First-principles data

We ran r²SCAN on Sn2BiSbSeS4 (Cm) and found that its density ρ is 5.248 g/cm3, its ⟨d_NN⟩ is 2.617 angstrom, its a-axis lattice constant is 13.01 angstrom, its lattice constant b is 5.739 angstrom, its unit-cell edge length c is 9.227 angstrom and its conventional-cell β is 134.6 degrees. When Na2ScSbSeS3 (Pm, No. 6) is calculated with PBEsol, the density ρ is 3.698 g/cm3, the ⟨d_NN⟩ is 2.690 angstrom, the a-axis lattice constant is 6.786 angstrom, the lattice constant b is 3.864 angstrom, the unit-cell edge length c is 7.011 angstrom and the conventional-cell β is 108.7 degrees. We ran r²SCAN on La2Ni3PtSi2Ge2 (I2_12_12_1, No. 24) and found that its density ρ is 8.277 g/cm3, its ⟨d_NN⟩ is 2.555 angstrom, its a-axis lattice constant is 5.869 angstrom, its lattice constant b is 5.889 angstrom, its unit-cell edge length c is 19.75 angstrom and its mean Ge–neighbor distance (4 nearest neighbors) is 2.443 angstrom. When La4In2O (I4/mmm, No. 139) is calculated with r²SCAN, the density ρ is 6.275 g/cm3, the ⟨d_NN⟩ is 2.866 angstrom, the a-axis lattice constant is 4.928 angstrom, the unit-cell edge length c is 17.46 angstrom and the mean In–neighbor distance (9 nearest neighbors) is 3.468 angstrom. We ran r²SCAN on ordered Zr0.25Ti0.75O2 (Pm, No. 6) and found that its density ρ is 4.148 g/cm3, its ⟨d_NN⟩ is 1.938 angstrom, its a-axis lattice constant is 4.951 angstrom, its lattice constant b is 3.050 angstrom, its unit-cell edge length c is 9.620 angstrom and its conventional-cell β is 91.21 degrees. When ordered Mg0.4Cd0.6O (Imm2, No. 44) is calculated with r²SCAN, the density ρ is 5.367 g/cm3, the ⟨d_NN⟩ is 2.039 angstrom, the a-axis lattice constant is 3.400 angstrom, the lattice constant b is 17.20 angstrom, the unit-cell edge length c is 4.928 angstrom and the mean Cd–neighbor distance (4 nearest neighbors) is 2.204 angstrom. We ran PBEsol on Ba2SrEuPd4Zn4 (C2/m, No. 12) and found that its density ρ is 7.011 g/cm3, its ⟨d_NN⟩ is 2.785 angstrom, its a-axis lattice constant is 18.50 angstrom, its lattice constant b is 4.403 angstrom, its unit-cell edge length c is 7.681 angstrom and its conventional-cell β is 114.5 degrees. When TiV3Pd8 (C2/m, No. 12) is calculated with r²SCAN, the density ρ is 10.14 g/cm3, the ⟨d_NN⟩ is 2.647 angstrom, the a-axis lattice constant is 9.093 angstrom, the lattice constant b is 8.335 angstrom, the unit-cell edge length c is 4.648 angstrom and the conventional-cell β is 102.1 degrees. When Mn3Al3Si2Ge (Fmm2, No. 42) is calculated with r²SCAN, the density ρ is 5.683 g/cm3, the ⟨d_NN⟩ is 2.448 angstrom, the a-axis lattice constant is 4.288 angstrom, the lattice constant b is 12.86 angstrom, the unit-cell edge length c is 7.938 angstrom and the mean Si–neighbor distance (14 nearest neighbors) is 2.681 angstrom. When Ba2TiSnO6 (Fm-3m) is calculated with HSE06, the density ρ is 6.725 g/cm3, the ⟨d_NN⟩ is 2.162 angstrom, the a-axis lattice constant is 8.096 angstrom, the mean Ti–neighbor distance (6 nearest neighbors) is 1.974 angstrom and the mean Sn–neighbor distance (6 nearest neighbors) is 2.074 angstrom. We ran PBEsol on MnFeCo3Ni2Pd (P-1) and found that its density ρ is 9.402 g/cm3, its ⟨d_NN⟩ is 2.509 angstrom, its a-axis lattice constant is 5.017 angstrom, its lattice constant b is 5.027 angstrom, its unit-cell edge length c is 5.033 angstrom and its mean Ni–neighbor distance (12 nearest neighbors) is 2.518 angstrom. We ran r²SCAN on W2SiC (Pmm2, No. 25) and found that its density ρ is 12.95 g/cm3, its ⟨d_NN⟩ is 2.282 angstrom and its mean C–neighbor distance (6 nearest neighbors) is 2.187 angstrom. We ran r²SCAN on Cs4PdPtTe4 (C2/m) and found that its density ρ is 5.727 g/cm3, its ⟨d_NN⟩ is 3.134 angstrom, its a-axis lattice constant is 12.03 angstrom, its lattice constant b is 8.447 angstrom, its unit-cell edge length c is 8.145 angstrom and its conventional-cell β is 109.7 degrees. When ordered Zr0.5Ti0.5Te3 (P-1, No. 2) is calculated with r2SCAN+D3(BJ), the density ρ is 6.638 g/cm3, the ⟨d_NN⟩ is 2.837 angstrom, the a-axis lattice constant is 7.012 angstrom, the lattice constant b is 7.034 angstrom, the unit-cell edge length c is 10.81 angstrom and the mean Zr–neighbor distance (8 nearest neighbors) is 2.994 angstrom. When Sc2Rh4Ag2B (I4/mmm, No. 139) is calculated with r²SCAN, the density ρ is 9.047 g/cm3, the ⟨d_NN⟩ is 2.249 angstrom, the a-axis lattice constant is 5.817 angstrom, the unit-cell edge length c is 7.898 angstrom and the average nearest-neighbor distance for silver atoms is 2.153 angstrom. When InSb3Se2Te4 (Pm, No. 6) is calculated with HSE06+D3, the density ρ is 6.272 g/cm3, the ⟨d_NN⟩ is 2.860 angstrom, the a-axis lattice constant is 7.207 angstrom, the lattice constant b is 4.173 angstrom, the unit-cell edge length c is 10.38 angstrom and the conventional-cell β is 103.2 degrees. When InGa5Al4P6Sb4 (C2, No. 5) is calculated with HSE06, the density ρ is 4.283 g/cm3, the ⟨d_NN⟩ is 2.476 angstrom, the a-axis lattice constant is 5.782 angstrom, the lattice constant b is 28.86 angstrom, the unit-cell edge length c is 5.782 angstrom and the conventional-cell β is 90.02 degrees. When Bi3ScO6 (R-3, No. 148) is calculated with r²SCAN, the density ρ is 7.950 g/cm3, the ⟨d_NN⟩ is 2.133 angstrom, the a-axis lattice constant is 10.20 angstrom, the unit-cell edge length c is 10.69 angstrom and the mean Bi–neighbor distance (6 nearest neighbors) is 2.438 angstrom. When ordered HfAl2.5Ga0.5 (C222, No. 21) is calculated with r²SCAN, the density ρ is 6.904 g/cm3, the ⟨d_NN⟩ is 2.760 angstrom, the a-axis lattice constant is 5.534 angstrom, the lattice constant b is 8.835 angstrom, the unit-cell edge length c is 5.526 angstrom and the mean Ga–neighbor distance (12 nearest neighbors) is 2.889 angstrom. When Fe5Co3Pd2 (C2/m) is calculated with r²SCAN, the density ρ is 8.946 g/cm3, the ⟨d_NN⟩ is 2.464 angstrom, the a-axis lattice constant is 13.36 angstrom, the lattice constant b is 3.939 angstrom, the unit-cell edge length c is 5.100 angstrom and the conventional-cell β is 112.3 degrees. We ran r²SCAN on Hf3ZrTi4Pd4 (I4mm, No. 107) and found that its density ρ is 9.718 g/cm3, its ⟨d_NN⟩ is 2.804 angstrom, its a-axis lattice constant is 4.493 angstrom, its unit-cell edge length c is 21.05 angstrom, its mean Zr–neighbor distance (14 nearest neighbors) is 3.083 angstrom and its mean Hf–neighbor distance (14 nearest neighbors) is 3.068 angstrom. We ran HSE06 on MnBe5Te6 (Cm, No. 8) and found that its density ρ is 5.018 g/cm3, its ⟨d_NN⟩ is 2.460 angstrom, its a-axis lattice constant is 7.049 angstrom, its lattice constant b is 12.23 angstrom, its unit-cell edge length c is 7.045 angstrom and its conventional-cell β is 109.5 degrees. We ran r²SCAN on Cs2Pb2IBr5 (Cm) and found that its density ρ is 4.963 g/cm3, its ⟨d_NN⟩ is 3.173 angstrom, its a-axis lattice constant is 15.29 angstrom, its lattice constant b is 4.572 angstrom, its unit-cell edge length c is 11.55 angstrom and its conventional-cell β is 90.44 degrees. We ran r²SCAN on W3IrPtAl3 (P3, No. 143) and found that its density ρ is 13.98 g/cm3, its ⟨d_NN⟩ is 2.515 angstrom, its a-axis lattice constant is 6.976 angstrom, its unit-cell edge length c is 8.624 angstrom and its mean W–neighbor distance (12 nearest neighbors) is 2.828 angstrom.